First-principles data

crystal; space group; method; computed direct band gap [eV]
Mn6(PO4)4·H2O; Cc; HSE06; 4.77